Calculated properties

We ran MACE-MPA-0 (machine-learned potential) on the ZrMn2P2(100) surface (I4/mmm, tetragonal) (7.6 Å film) and found that its surface energy is 1.77 J/m².